Computed values

With r2SCAN+rVV10, we obtain for RhCuAl2(112) in Cmme a work function of 4.66 eV.